Calculated properties

Within r²SCAN, Cu_Sc substitutional defect at the coincidence-site interface of Al3Sc(111) and TiN(111), the latter N-terminated (solute coverage 1 atom per 0.87 nm², 1:4 coincidence cell, 0° rotation, TiN strained -3.4% and -3.4%) (remark: not checked against measurements; an idealized interface, with no sites tried inside the TiN; the conductor would break within itself first) is found to have a free-surface segregation energy from a substitutional site in bulk Al3Sc (negative if bound) (solute on the Al3Sc fracture surface) of -0.53 eV. A Mo atom (in Cl2Mo; bonded to 2 Cl, and to 4 Cu of the surface) of the adsorbed product of the step MoCl3* → MoCl2* + Cl* (earlier: MoCl5 dissociates at its bond to Cl, then the fragment gives Cl to the face) on bare Cu(111) (coverage 1.14 per nm²) was studied in PBEsol ΔSCF on r²SCAN+rVV10 geometries (remark: its lab check passed, but had no case like this; its calibration, in a metal, may not carry over; the product may have lower forms; about the mean of a spin-split line; less sure for a transition metal in a compound), where its core-level Mo 3d5/2 binding energy (from the Fermi level, calibrated to one measured line) equals 227.63 eV. Within r²SCAN ΔSCF on r²SCAN+rVV10 geometries, an F atom (in ClF, which has no bond to the surface; bonded to Cl) of reacted ClF3 (split into ClF (with no bond to the surface), CH3F (with CH3 from the slab, with no bond to the surface) and F (on Si)) on α-cristobalite-type SiO2(101) with 4.9 CH3/nm² attached to surface silicon atoms (surface concentration Γ = 0.61 nm⁻²) (remark: not checked against measurements; other products may be lower) is found to have an initial-state part of the F 1s shift (relative to F bonded to Cl in gaseous ClF3, the mean over its unlike such atoms) of -0.27 eV. Within r²SCAN-D4//ωB97X-D3(BJ), the polar dissociation of an isolated FeOF molecule to FeO⁺ and F⁻ by electron impact (remark: not checked against measurements; a ground state's spin is unsure) is found to have a thermochemical threshold energy at 0 K of 10.43 eV. Within ωB97M-V/C-PCM//B3LYP-D4, Si-O bond breaking by H2O in the water-solvated Si(OH)3-OSi(OH)3 cluster model of SiO2 (associative pathway in pure water, 3 extra explicit H2O) (remark: this method missed its lab check; in ωB97M-V/SMD it lies below a neighboring minimum, so is no barrier from that side) is found to have a Gibbs energy of the first transition state relative to the separated reactants (Si-O forms and 2 H transfers, 25 °C) of 77.7 kJ/mol and a Gibbs energy of the second transition state relative to the separated reactants (Si-O breaks and H transfer, 25 °C) of 83.1 kJ/mol. Within r²SCAN-D4/SMD//B3LYP-D4, the H3PO4 pathway for Si–O cleavage of the SiO_xN_y model cluster Si(NHSiH3)(OSiH3)(OH)-OSiH3 in water (3 added explicit waters, c(etchant) = 1 mol/L, along the associative path) (remark: this method missed its lab check) is found to have a Gibbs energy barrier at 25 °C (largest rise from the reactants or any minimum reached first) of 62.3 kJ/mol and a log10 of the Eyring rate per bond in s⁻¹ (25 °C, 1 mol/L of etchant) of 1.9. Within rev-vdW-DF2//r²SCAN+rVV10, the reaction O-H* + Hf(NMe2)4 → O-Hf(NMe2)3* + HNMe2 (Hf(NMe2)4 = tetrakis(dimethylamido)hafnium) at a full inhibitor layer of trimethoxy(phenyl)silane (bound by SiPh(OMe)3 + H* → SiC8H11O2* + CH4O; 2.5 per nm²), less one molecule per cell, on non-crystalline HfO2 with 6.7 surface OH groups per square nanometer (simulation cell cross-section 1.19 nm²) (remark: not checked against measurements; a surface atom is drawn up, over an unknown barrier; one patch of a glass that a learned potential made; the reference layer relaxed to a lower form) is found to have a reaction energy (from the separated reactants to the adsorbed products) of -0.69 eV and a reaction energy (from the separated reactants to the separated products) of -0.59 eV. Within DD-PBE0 on HSE06 geometries, the Ge_Si-C_i complex in diamond cubic elemental silicon in Fd-3m (charge +1, spin 1/2, about Cs symmetry, nucleus: Si with 1 C at 1.85 Å and 3 Si at 2.34 to 2.45 Å, 1.85 Å from the atom with the most spin) (remark: sensitive to the k-mesh; rough, as it's sensitive to the k-mesh; the isotropic part lacks core polarization) is found to have an isotropic ²⁹Si hyperfine coupling a of 23.7 MHz and an axial ²⁹Si hyperfine coupling b (A∥ = a + 2b) of 0.65 MHz. iridium in Fm-3m (under [111] uniaxial compressive stress) was studied in r²SCAN, where its strain energy (at 0.8% compressive strain) equals 1.9 meV/atom, its strain energy (at 2% compressive strain) equals 12.4 meV/atom, its strain energy (at 4% compressive strain) equals 52.2 meV/atom, its strain energy (at 6% compressive strain) equals 122.7 meV/atom and its strain energy (at 8% compressive strain) equals 227.1 meV/atom. Within HSE06 on r²SCAN geometries, InAs (F-43m) with Se on 3.7% of the As sites (6.6×10²⁰ cm⁻³) (periodic array of neutral dopants, at the undoped r2SCAN+rVV10 lattice, no spin-orbit coupling) (remark: not checked against measurements) is found to have a Fermi level above the conduction band edge (undoped host with as many electrons in rigid bands) of 1.391 eV and a density of states at the Fermi level (undoped host with as many electrons in rigid bands) of 3.3e+21 per eV per cm³. Within LAK on r²SCAN geometries, a Ga atom (bonded to 5 O; 2.63 Å from the defect) at interstitial H (charge +1; as a hydroxyl; nearest metals In at 2.6 Å, Ga at 2.6 Å, In at 3.0 Å, Ga at 3.0 Å and Zn at 3.5 Å) in amorphous InGaZnO4 of low density (5.53 g/cm³) (remark: such values missed their lab check; a learned potential made the glass; includes a lasting rearrangement of the glass) is found to have a quadrupole coupling C_Q of ⁷¹Ga of -18.0 MHz. the aqueous reaction Si(NH2)2F-NHSiH3 + H2PO4⁻ (Si–N scission, SiN_x cluster model) (3 added explicit waters, c(etchant) = 1 mol/L, along the associative path) was studied in ωB97M-V/SMD//B3LYP-D4 (remark: this method missed its lab check; a structure keeps a stray imaginary mode), where its electronic energy of the product complex relative to the separated reactants equals -115.2 kJ/mol. Within RPBE//rev-vdW-DF2, ScI3(ads) on Al3Sc(111) with Al/Sc termination (remark: the same calculation in rev-vdW-DF2 missed its lab check) is found to have an adsorption energy (negative if bound) of -2.21 eV and a formation energy (against Sc(s), HI(g) and H2(g)) of -6.34 eV. Within r²SCAN, an In atom (neighbours O at 2.10, 2.12, 2.14, 2.16, 2.20 and 2.48 Å; nearest metal Ga at 2.93 Å; 4.51 Å from the defect) at an O vacancy (charge +1; the missing O was bonded to 1 Ga and 3 Zn; nearest metals Zn at 1.4 Å, Ga at 1.6 Å, Ga at 3.2 Å, Zn at 3.2 Å and Ga at 3.6 Å) in In-Ga-Zn oxide (amorphous, 1:3:2 metal atomic ratio) (remark: a learned potential made the glass; this form is never the stable one in HSE06) is found to have a net s spin on the atom (in its PAW sphere) of 0.001 electrons, a net p spin on the atom (in its PAW sphere) of 0.000 electrons and a net d spin on the atom (in its PAW sphere) of 0.000 electrons. gaseous ZnH(NiPr2) (name: (diisopropylamido)hydridozinc) was studied in r²SCAN-D4//ωB97X-D3(BJ) (remark: not checked against measurements; the ion is at best metastable), where its adiabatic electron affinity equals -0.25 eV and its anion vertical detachment energy equals 0.83 eV. Within r²SCAN+rVV10, HfCl4 adsorbed on a full inhibitor layer of (dimethylamino)trimethylsilane (bound by SiMe3(NMe2) + H* → SiC3H9* + C2H7N; 3.9 per nm²) on non-crystalline Ta2O5 with 4.7 surface OH groups per square nanometer (simulation cell cross-section 1.27 nm²) (remark: one patch of a glass that a learned potential made; the slab has a lower form) is found to have a shortest distance from the molecule's Cl to an inhibitor's H of 2.93 Å, a height of the precursor's Hf above the undisturbed layer's top heavy atom of 1.4 Å and a net Bader charge of the adsorbed molecule of 0.01 e. GeCl(OH)2-OGeH3 in water (before the bond indicated by the dash is attacked) was studied in ωB97M-V/SMD//B3LYP-D4, where its Ge-O Wiberg bond order (bond to the leaving group) equals 0.82, its intrinsic atomic orbital charge on the central Ge equals 1.62 e, its intrinsic atomic orbital charge on the leaving O equals -0.94 e, its HOMO energy equals -10.974 eV and its LUMO energy (may be a diffuse state) equals 0.401 eV. the La adatom on Al2La(331) (C15 structure, La termination) (unreconstructed surface, lowest-energy termination) was studied in r²SCAN + transition-state theory with r²SCAN vibrations (remark: this method missed its lab check on pure metals' adatoms; its lowest form is La on Al's site plus Al adatom; a lower path may exist; uses lower magnetic states in which it wasn't relaxed; this ideal face wouldn't be stable in equilibrium), where its log10 of the defect's own diffusion coefficient in cm²/s at 300 °C (across [-110]) equals -15.8, its log10 of the surface mass-transport diffusivity δD in cm³/s at 100 °C (across [-110], stoichiometric crystal) equals -35.2, its log10 of the surface mass-transport diffusivity δD in cm³/s at 300 °C (across [-110], stoichiometric crystal) equals -26.1 and its log10 of the surface mass-transport diffusivity δD in cm³/s at 400 °C (across [-110], stoichiometric crystal) equals -23.5. gaseous Htriaz (name: 1,3-diisopropyltriazene) was studied in r²SCAN-D4//ωB97X-D3(BJ) (remark: this method's mean absolute error is over its lab check's limit; more diffuse functions might bind the anion more; the ion is at best metastable), where its adiabatic electron affinity equals -0.48 eV. Within r²SCAN ΔSCF, an O atom (neighbours Ga at 2.01 Å (which has 6 O), In at 2.17 Å (6 O), Zn at 2.22 Å (5 O), In at 2.26 Å (5 O)) in In-Ga-Zn oxide (amorphous, 2:1:2 metal atomic ratio) (defect-free quenched configuration #4) (remark: not checked against measurements; a learned potential made the glass) is found to have a core-level O 1s binding-energy shift (relative to its element's mean in the defect-free film) of -0.29 eV. wurtzite-type AlN with gadolinium substituted on 33.3% of the cation sites ((0001) film, +1% epitaxial strain, one Al32Gd16N48 SQS supercell) was studied in r²SCAN+rVV10 (remark: this method missed its lab check), where its optical permittivity perpendicular to c equals 5.44 and its optical permittivity along c equals 5.48. Within ωB97X-D3(BJ), gaseous BF3(NH3)⁺ (doublet, in loosely held pieces, cation of: amminetrifluoroboron) is found to have a shortest B-F distance of 1.299 Å and a B-N distance of 4.097 Å. Within PBEsol, wurtzite Al0.67Sc0.33N:Ti with 6.25% cation-site substitution and 2.08% of cation sites vacant for charge compensation (fully relaxed, single Al28Sc16Ti3N48 SQS, single domain) (remark: not checked against measurements) is found to have an elastic constant C11 of 284 GPa, an elastic constant C12 of 160 GPa, an elastic constant C13 of 134 GPa, an elastic constant C33 of 142 GPa and an elastic constant C44 of 110 GPa. Within r²SCAN+rVV10, a 4-atom Mg cluster on W(110) (lowest form found, unreacted with the surface) (remark: this method missed its lab check) is found to have a binding energy per atom against isolated adatoms (positive if bound) of 0.04 eV, an energy per atom relative to the bulk metal of -0.66 eV, a binding energy per atom against free atoms (positive if bound) of 2.47 eV and an energy to split into adsorbed clusters of 2 and 2 atoms of 0.11 eV.